Calculated properties

Q: What does r2SCAN meta-GGA give for ScPd₂Ga (space group Fm3̄m)?
A: The total magnetic moment per atom is 0.0 μB per atom.